First-principles data

[PBEsol] Zn₂CdTe₃ (#156): bulk modulus = 46 GPa
[r2SCAN] V₂MoN (#129): bulk modulus = 264 GPa